Simulation summary

## Al8C3Si3 (P-1, #2), neutral vacant Si site (8-fold site), 28-atom cell, from the pure elements
PET-OMAD-S (machine-learned potential) results
energy of formation: 0.4 eV